Ba₂SrAlO (P4/mmm, No. 123), with the lattice vectors of Ba₂SrInO / MACE-MPA-0 (machine-learned potential) / bulk modulus: 32 GPa
Fe₁₂NiPd₃ (Pm3̄m, No. 221) / PET-OMat-S (machine-learned potential) / bulk modulus: 167 GPa
L10 NiPd / EAM (force field) / bulk modulus: 155 GPa
LiAg₄Zn₄ (I4/mmm, No. 139) / MACE-MPA-0 (machine-learned potential) / bulk modulus: 70 GPa
LiGaGeSe₄ (I4̄, No. 82) / DFT-PBEsol / bulk modulus: 28 GPa
TiPdSi (P6₃mc, No. 186) / DFT-PBEsol / bulk modulus: 163 GPa
Co₂Ni₃ (Immm, No. 71) / PET-OMat-S (machine-learned potential) / bulk modulus: 191 GPa
Sr₂PbSb₂ (Cmc2₁, No. 36) / DFT-PBEsol / bulk modulus: 32 GPa
SrSnO3 (R-3) / PET-MAD-S 1.6 (machine-learned potential) / bulk modulus: 124 GPa
NiPdTi₂ (Pm, No. 6) / MACE-MPA-0 (machine-learned potential) (remark: doubtful) / bulk modulus: 138 GPa
Al₂In₄SbPAs₄ (Cm, No. 8) / DFT-PBEsol / bulk modulus: 60 GPa
LaPt₂Zn₂ (I4/mmm, No. 139) / DFT-r2SCAN / bulk modulus: 116 GPa
Sn4TiS4Se6 (P3m1) / PET-OMat-S+D3(BJ) (machine-learned potential) / bulk modulus: 37 GPa
V3Co2Pt (P4/mmm) / DFT-r2SCAN / bulk modulus: 252 GPa
CoNi₂Cu₂ (P3̄m1, No. 164) / MACE-MPA-0 (machine-learned potential) / bulk modulus: 179 GPa
Cu₂MnHfS₄ (Fmm2, No. 42) / DFT-r2SCAN / bulk modulus: 75 GPa
Na2PdS2 (Cmc21) / PET-OMat-S (machine-learned potential) / bulk modulus: 39 GPa
BaFeSeO6 (P312), on the lattice of BaFeTeO6 / PET-OMat-S+D3(BJ) (machine-learned potential) / bulk modulus: 68 GPa
Cu2HgGeSe2Te2 (P1) / PET-MAD-S 1.6 (machine-learned potential) / bulk modulus: 54 GPa
Mg₃CdHfO₆ (R3m, No. 160) / PET-OMat-S (machine-learned potential) / bulk modulus: 115 GPa
Zn₄O₃Se (I4̄2m, No. 121), with the lattice vectors of Zn₄O₃S / MACE-MPA-0 (machine-learned potential) / bulk modulus: 128 GPa
MnFe₃Co₃Pt (P4mm, No. 99) / PET-OMat-S (machine-learned potential) (remark: not the ground state) / bulk modulus: 136 GPa
Cd₇ZnS₆Se₂ (P3m1, No. 156) / SevenNet-0 (machine-learned potential) / bulk modulus: 50 GPa
NbCo₆Cu₅ (Cmmm, No. 65) / DFT-PBEsol / bulk modulus: 204 GPa